Q: What does r²SCAN give for NaCaYCdF$_8$ (I$\bar{4}$m2, No. 119)?
A: The average Bader charge of Na is 0.91 e, the average Bader charge of Ca is 1.70 e, the average Bader charge of Y is 2.41 e, the average Bader charge of Cd is 1.54 e and the average Bader charge of F is -0.82 e.

Q: What does r²SCAN give for Sr2ZnPdO5 (Cmc21)?
A: The average Bader charge of Sr is 1.60 e, the average Bader charge of Zn is 1.24 e, the average Bader charge of Pd is 1.36 e and the average Bader charge of O is -1.16 e.

Task: estimate the r2SCAN+U result for KNp2Cl8 (P-1).
Answer: average Bader charge of K 0.89 e, average Bader charge of Np 2.29 e and average Bader charge of Cl -0.68 e

Q: What does r²SCAN give for Ti$_{12}$Sb$_3$Te (Pmmm, No. 47)?
A: The average Bader charge of Ti is 0.59 e, the average Bader charge of Sb is -1.80 e and the average Bader charge of Te is -1.66 e.

Task: estimate the r²SCAN result for Pd$_4$Pt$_4$Al (I4/mmm, No. 139).
Answer: average Bader charge of Pd -0.06 e, average Bader charge of Pt -0.48 e and average Bader charge of Al 2.16 e

Q: What does r2SCAN+rVV10 give for Ba$_2$GeTe$_2$S$_2$ (P2$_1$/m, No. 11)?
A: The average Bader charge of Ba is 1.47 e, the average Bader charge of Ge is 0.90 e, the average Bader charge of Te is -0.82 e and the average Bader charge of S is -1.10 e.

Q: What does r²SCAN give for Pd$_2$Au$_2$Zn (C2/m, No. 12)?
A: The average Bader charge of Pd is -0.09 e, the average Bader charge of Au is -0.24 e and the average Bader charge of Zn is 0.65 e.

Q: What does r²SCAN give for MgPuS$_2$ (P$\bar{3}$m1, No. 164)?
A: The average Bader charge of Mg is 1.71 e, the average Bader charge of Pu is 1.43 e and the average Bader charge of S is -1.57 e.

Task: estimate the r2SCAN+U result for Ni$_5$VO$_4$(BO$_3$)$_2$ (Pmc2$_1$, No. 26).
Answer: average Bader charge of Ni 1.36 e, average Bader charge of V 2.09 e, average Bader charge of B 2.41 e and average Bader charge of O -1.37 e

Q: What does r²SCAN give for FeB$_2$ (P6$_3$/mmc, No. 194)?
A: The average Bader charge of Fe is 0.40 e and the average Bader charge of B is -0.20 e.

Task: estimate the r²SCAN result for HfTa$_4$Nb (P$\bar{3}$m1, No. 164).
Answer: average Bader charge of Hf 0.87 e, average Bader charge of Ta -0.24 e and average Bader charge of Nb 0.08 e

Q: What does r²SCAN give for Na$_3$Ba(O$_2$)$_4$ (I4/mmm, No. 139)?
A: The average Bader charge of Na is 0.89 e, the average Bader charge of Ba is 1.63 e and the average Bader charge of O is -0.54 e.